First-principles data

formula	symmetry	system	method	remark	result
TiNi₂Sn	Fm-3m, no. 225	Sb-for-Sn substitution (Sb_Sn), sublattice concentration 1/8	DFT-r2SCAN	-	electronic density of states near the Fermi level (within about 0.4 eV) 0.582 states/eV per atom
Hf₄RhZn	P4/mmm, no. 123	-	DFT-HSE06	-	electronic density of states near the Fermi level (within about 0.4 eV) 0.469 states/eV per atom
Zr4InSiC2	P-6m2	-	HISS	-	electronic density of states near the Fermi level (within about 0.4 eV) 0.284 states/eV per atom
Sr₂IrZn₇	P-4m2, no. 115	neutral Zn-site vacancy (V_Zn) (site 3 of 5), 30-atom supercell	SG4	-	electronic density of states near the Fermi level (within about 0.4 eV) 0.504 states/eV per atom
Y3Ir2In4	P-6	neutral H interstitial, 27-atom cell	DFT-HSE06	-	electronic density of states near the Fermi level (within about 0.4 eV) 0.445 states/eV per atom
WV₂IrO₈	Imm2, no. 44	-	DFT-r2SCAN	-	electronic density of states near the Fermi level (within about 0.4 eV) 0.227 states/eV per atom; spin polarization P close to the Fermi level 82.42 %; max. atomic spin moment ms 1.431 μB
Mg3CuAl3Ge2	P31m	Ni substituting for Ge, 1 in 6	DFT-r2SCAN	-	electronic density of states near the Fermi level (within about 0.4 eV) 0.245 states/eV per atom
Ag₅Cu	P-3m1, no. 164	Pt-for-Cu substitution (Pt_Cu), sublattice concentration 1/4	r2SCAN+rVV10	-	electronic density of states near the Fermi level (within about 0.4 eV) 0.254 states/eV per atom
Hf₄AlC₂Se	P-6m2, no. 187	-	r2SCAN+SOC	-	electronic density of states near the Fermi level (within about 0.4 eV) 0.230 states/eV per atom
hexagonal palladium silicide	-	Re-for-Si substitution (Re_Si) (site 2 of 2), x_Re = 5.56%	DFT-HSE06	-	electronic density of states near the Fermi level (within about 0.4 eV) 0.187 states/eV per atom
Sr₃ZrAl₂O₉	P-3m1, no. 164	-	r2SCAN+rVV10	-	electronic density of states near the Fermi level (within about 0.4 eV) 0.541 states/eV per atom
Ti3Mo2Ni	P4/mmm	-	r2SCAN+rVV10	-	electronic density of states near the Fermi level (within about 0.4 eV) 1.043 states/eV per atom
TaNb₂WCo₁₂	P3m1, no. 156	-	r2SCAN+SOC	-	electronic density of states near the Fermi level (within about 0.4 eV) 0.844 states/eV per atom
Ca₅Sn₃H	Fmmm, no. 69	neutral Ca-site vacancy (V_Ca) (4-fold site), 36-atom supercell	TASK	-	electronic density of states near the Fermi level (within about 0.4 eV) 0.444 states/eV per atom
La₇Bi₂SbN₂	I4/mmm, no. 139	As-for-Bi substitution (As_Bi), sublattice concentration 1/4	optB88-vdW	-	electronic density of states near the Fermi level (within about 0.4 eV) 0.816 states/eV per atom
ScAuAl	P-62c, no. 190	-	optB88-vdW	-	electronic density of states near the Fermi level (within about 0.4 eV) 0.453 states/eV per atom
AgSn₂	I4/mmm, no. 139	-	BEEF-vdW	-	electronic density of states near the Fermi level (within about 0.4 eV) 0.401 states/eV per atom
Y₃O	P6₃22, no. 182	neutral Y self-interstitial (Yᵢ), 24-atom supercell	DFT-PBEsol	-	electronic density of states near the Fermi level (within about 0.4 eV) 0.936 states/eV per atom
TaNb₁₄Sb	P4/mmm, no. 123	-	OFR2	-	electronic density of states near the Fermi level (within about 0.4 eV) 1.175 states/eV per atom
Mn4C	Pm-3m	-	DFT-PBEsol	doubtful	electronic density of states near the Fermi level (within about 0.4 eV) 0.878 states/eV per atom; spin polarization P close to the Fermi level 44.16 %; max. atomic spin moment ms 3.113 μB
Y₃Pd₂Ga	P4/mmm, no. 123	-	r2SCAN+SOC	-	electronic density of states near the Fermi level (within about 0.4 eV) 0.557 states/eV per atom
SrLaIr₄Ge₄	P4/mmm, no. 123	neutral Ge-site vacancy (V_Ge) (site 1 of 2), 30-atom supercell	vdW-DF2	-	electronic density of states near the Fermi level (within about 0.4 eV) 0.413 states/eV per atom
Ta₃WCu₄Al₄	Cm, no. 8	-	DFT-HSE06	-	electronic density of states near the Fermi level (within about 0.4 eV) 0.278 states/eV per atom; Voigt–Reuss–Hill shear modulus 114.3 GPa; Young's modulus (Voigt–Reuss–Hill average) 284.4 GPa; isotropic Poisson ratio (VRH) 0.244
MgCuIn₄	I4/mcm, no. 140	Li-for-Mg substitution (Li_Mg), sublattice concentration 1/4	TM	doubtful	electronic density of states near the Fermi level (within about 0.4 eV) 0.322 states/eV per atom